DFT results

## rhombohedral Li2MgNi2 (R-3m)
PBEsol results
net magnetic moment: 0.00 μB/atom

## orthorhombic Tl2GaCl9 (C222_1)
r2SCAN results
net magnetic moment: 0.00 μB/atom

## tetragonal MoB (I4_1/amd)
r2SCAN results
net magnetic moment: 0.00 μB/atom

## orthorhombic RbY7Te20 (Cmcm)
r²SCAN+rVV10 results
net magnetic moment: 0.00 μB/atom

## Sr16Co7PdMo8O48 (P-1)
r²SCAN+U results
net magnetic moment: 0.04 μB/atom

## ZnAl2Te4 (I-4)
r2SCAN results
net magnetic moment: 0.00 μB/atom

## cubic InGaAs2 (F-43m)
HSE06 results
net magnetic moment: 0.00 μB/atom

## orthorhombic ZnIn2SnN4 (Pmn2_1)
r²SCAN+rVV10 results
net magnetic moment: 0.00 μB/atom

## Nd2MgGe2 (P4/mbm)
r2SCAN results
remark: 4f moments left out
net magnetic moment: 0.00 μB/atom

## CsSc4SiTe4 (R-3m)
r²SCAN+rVV10 results
net magnetic moment: 0.00 μB/atom

## cubic YCuSn (F-43m)
r2SCAN results
net magnetic moment: 0.00 μB/atom

## trigonal TlScTeO6 (P321)
r2SCAN results
net magnetic moment: 0.00 μB/atom